Simulation summary

crystal & space group & case & functional & remark & result \\
\hline
amorphous ternary oxide containing indium and gallium in a mole ratio of 3 to 1 & - & O atom (bonded to 3 In and 1 Ga; 2.88 Å from the defect) at interstitial H (charge -1; as H on metal; nearest metals In at 1.8 Å, In at 1.9 Å, Ga at 2.8 Å, Ga at 3.2 Å and In at 3.5 Å) & HSE06 on r2SCAN geometries & such values missed their lab check; a learned potential made the glass; usually not the lowest form at this charge; the sign means little, as η is near 1 & quadrupole coupling C_Q of ¹⁷O 2.47 MHz \\
the reaction SiH3OCH3* → CH3O* + SiH3* on Si-terminated NbSi2(10-12) & - & - & rev-vdW-DF2 & the barrier may be too low, as DFT didn't follow the whole path & O-Si distance in the transition state (breaking bond) 2.59 Å; magnitude of the transition state's imaginary frequency (rigid slab) 61 cm-1; net Bader charge on the adsorbate in the transition state -0.99 e; zero-point correction to the forward barrier -0.05 eV \\
SiO$_{2}$/4H-SiC(11$\bar{2}$0) stack & - & O atom (bonded to 2 Si at 1.63 to 1.64 Å with an angle of 138°; 2.7 Å from the defect's centre; 3.7 Å into the amorphous SiO2 from the interface) at interstitial C (charge 0; 4.7 Å into the amorphous SiO2 from the interface) in a stack & HSE06 ΔSCF & atoms' shifts narrowly missed their lab check; one small model of the interface & core-level O 1s binding-energy shift (relative to the mean line inside the amorphous SiO2 without the defect) -0.06 eV \\
amorphous SiO$_{2}$ with 4.1 OH/nm² & - & reaction O-H* + WF6 → O-WF5* + HF at a full inhibitor layer of (dimethylamino)trimethylsilane (bound by SiMe3(NMe2) + H* → SiC3H9* + C2H7N; 2.8 per nm²), less one molecule per cell,, supercell area 1.45 nm², p$_{gas}$ = 10 Pa & transition-state theory on optB88-vdW//r2SCAN+rVV10 & not checked against measurements; one patch of a glass that a learned potential made; the slab has a lower form; with estimated vibrations & Arrhenius activation energy of the reaction from the adsorbed state (400 °C) 1.04 eV; log10 of the rate constant of the reaction from the adsorbed state in s⁻¹ (400 °C) 3.7; log10 of the reverse rate constant in s⁻¹ (400 °C) 9.5; log10 of the reaction probability per collision (400 °C) -9.1 \\
zincblende BP & F$\bar{4}$3m & substitutional C impurity at the P site & r²SCAN & - & Bader charge of the C atom (defect charge -1) -1.88 e \\
gas-phase dissociative electron attachment e⁻ + ZnMe(O2CH) → Zn(O2CH)⁻ (rearranged) + CH3 & - & - & PBE0-D3(BJ)//ωB97X-D3(BJ) & not checked against measurements & thermochemical threshold energy at 0 K 1.13 eV \\
dissociative electron attachment to gas-phase PbH$_{2}$ yielding PbH⁻ + H & - & - & B2GP-PLYP-D3(BJ)//ωB97X-D3(BJ) & not checked against measurements & thermochemical threshold energy at 0 K 1.26 eV \\
perovskite (SrTiO$_{3}$)_4 containing 1 substitutional Zr at Ti positions & - & P1 phase, (001) film, biaxial strain of 0% & r2SCAN+rVV10 & not checked against measurements; for one orientation of the dopants & mean bond length of Sr 2.740 Å; shortest bond of Sr 2.548 Å; effective coordination number of Sr 10.6; largest displacement of Sr from its ideal site 0.13 Å; mean bond length of Zr 2.072 Å; shortest bond of Zr 2.056 Å \\
Si$_{0.5}$Ge$_{0.5}$(100)-(2×1):H (one H bonded to each dimer atom) & - & band of the bend of GeH bonded to three Si (mixed with the bend of GeH bonded to Ge and two Si; 2 modes per cell) at the reacting site before the step Si-H* + MoO2Cl2 → Si-MoO2Cl* + HCl, 1.2 nm² supercell & rev-vdW-DF2 & not checked against measurements; one random arrangement of the alloy & infrared intensity (per cell, field normal to the surface) 0.3 km/mol \\
GaAs & P6$_{3}$mc & I$_{1}$ stacking fault on (0001) & r²SCAN & - & expansion normal to the fault -0.019 Å; step in an electron's potential energy across the fault (going towards the cation face) 0.000 eV \\
gaseous SiI(OMe)3⁺ & - & doublet, cation of: iodotrimethoxysilane & ωB97X-D3(BJ) & - & largest O-Si-O angle 118 degrees \\
PtSc$_{2}$ & Pnma & r2SCAN cell and atomic positions, with c > a > b & HSE & - & mean Fermi velocity 2.38 ×10⁵ m/s \\